Simulation summary

A defect pair of H at an interstitial site and a Si vacancy in zincblende Si0.5Ge0.5 [F-43m] (an ordered alloy, charge 0, spin 1/2, about Cs symmetry, nucleus: Ge with 4 Si at 2.40 to 2.41 Å, 3.96 Å from the atom with the most spin, mean of 2 alike) was studied in r²SCAN on HSE06 geometries, where its site spin magnetisation (Voronoi-cell integration) equals 0.037 electrons.
Interstitial W in 4H-SiC [P63mc] (4H polytype, charge +1, spin 1/2, about C3v symmetry, nucleus: C with 4 Si at 1.82 to 2.05 Å and 1 W at 2.19 Å, 2.19 Å from the atom with the most spin, mean of 3 alike) was studied in r²SCAN on HSE06 geometries, where its site spin magnetisation (Voronoi-cell integration) equals 0.067 electrons.
A vacancy of C in C [Fd-3m] (charge -2, spin 1, about C3v symmetry, nucleus: C with 4 C at 1.49 to 1.55 Å, 1.49 Å from the atom with the most spin, mean of 3 alike) was studied in r²SCAN on HSE06 geometries, where its site spin magnetisation (Voronoi-cell integration) equals -0.009 electrons.
A defect pair of Cu at an interstitial site and substitutional N on the O site in α-quartz silica [P3_221] (charge +2, spin 1, about C1 symmetry, nucleus: Si with 3 O at 1.57 to 1.64 Å and 1 N at 1.77 Å, 1.77 Å from the atom with the most spin, mean of 2 alike) was studied in PBEsol on HSE06 geometries, where its site spin magnetisation (Voronoi-cell integration) equals 0.001 electrons.
A defect pair of a Si self-interstitial and Sb at a substitutional site in c-silicon (charge 0, spin 1/2, about Cs symmetry, nucleus: Si with 4 Si at 2.33 to 2.40 Å, 3.21 Å from the atom with the most spin, mean of 2 alike) was studied in r²SCAN on HSE06 geometries, where its site spin magnetisation (Voronoi-cell integration) equals 0.018 electrons.
Within r²SCAN on HSE06 geometries, a defect pair of an O vacancy and an O vacancy in hexagonal lanthana (charge -2, spin 1, on the O site with 6 La at a mean 2.73 Å and the O site with 4 La at a mean 2.39 Å, about Cs symmetry, nucleus: La with 6 O at 2.34 to 2.73 Å, 6.73 Å from the atom with the most spin, mean of 2 alike) is found to have a site spin magnetisation (Voronoi-cell integration) of 0.007 electrons.
Within PBEsol on HSE06 geometries, a Hf vacancy in m-hafnia (charge -1, spin 1/2, about C1 symmetry, nucleus: Hf with 7 O at 2.04 to 2.36 Å, 3.3 Å from the atom with the most spin) (remark: the state is in doubt) is found to have a site spin magnetisation (Voronoi-cell integration) of -0.001 electrons.
Within r²SCAN on HSE06 geometries, N on the O site in disilicon dinitride oxide [Cmc2_1] (charge 0, spin 1/2, about Cs symmetry, nucleus: Si with 4 N at 1.70 to 1.72 Å, 1.7 Å from the atom with the most spin, mean of 2 alike) is found to have a site spin magnetisation (Voronoi-cell integration) of -0.002 electrons.
Cu on Ti's site in anatase TiO2 [I41/amd] (charge 0, spin 3/2, about C2v symmetry, nucleus: Cu with 6 O at 1.96 to 2.02 Å, part of the defect and with the most spin) was studied in DD-PBE0 on HSE06 geometries (remark: a lower, rearranged state exists), where its site spin magnetisation (Voronoi-cell integration) equals 1.038 electrons.
Within DD-PBE0 on HSE06 geometries, a defect pair of F at an interstitial site and a lattice vacancy in germanium-I (at the measured lattice, charge -2, spin 1/2, about C1 symmetry, nucleus: Ge with 3 Ge at 2.47 to 2.54 Å and 1 F at 2.75 Å, 3.24 Å from the atom with the most spin) (remark: probably depends on the cell's size; sensitive to the k-mesh) is found to have a site spin magnetisation (Voronoi-cell integration) of 0.122 electrons.
Substitutional N on the O site in zircon-type hafnium silicate (charge +2, spin 1/2, about C1 symmetry, nucleus: Si with 4 O at 1.60 to 1.77 Å, 2.57 Å from the atom with the most spin) was studied in r²SCAN on HSE06 geometries (remark: a lower, rearranged state exists), where its site spin magnetisation (Voronoi-cell integration) equals 0.011 electrons.
A vacancy of In next to a vacancy of O in bixbyite In2O3 [Ia-3] (charge 0, spin 1/2, on the In site with 6 O at a mean 2.19 Å, about C1 symmetry, nucleus: In with 6 O at 2.05 to 2.28 Å, 2.28 Å from the atom with the most spin) was studied in DD-PBE0 on HSE06 geometries (remark: this charge is never the stable one), where its site spin magnetisation (Voronoi-cell integration) equals -0.004 electrons.
Substitutional Pt on the Si site in beta-silicon nitride (charge -1, spin 1/2, about C1 symmetry, nucleus: Si with 4 N at 1.65 to 1.75 Å, 3.09 Å from the atom with the most spin) was studied in PBEsol on HSE06 geometries, where its site spin magnetisation (Voronoi-cell integration) equals 0.002 electrons.
Within DD-PBE0 on HSE06 geometries, O on P's site in zinc-blende InP [F-43m] (charge 0, spin 1/2, about Td symmetry, nucleus: P with 4 In at 2.56 Å, 10.22 Å from the atom with the most spin, mean of 4 alike) is found to have a site spin magnetisation (Voronoi-cell integration) of 0.001 electrons.
Within PBEsol on HSE06 geometries, Zn on the Ga site in IGZO [P2/m] (Ga and Zn ordered in rows, charge +1, spin 1, about Cs symmetry, nucleus: Ga with 5 O at 1.85 to 2.15 Å, 1.93 Å from the atom with the most spin, mean of 2 alike) is found to have a site spin magnetisation (Voronoi-cell integration) of -0.004 electrons.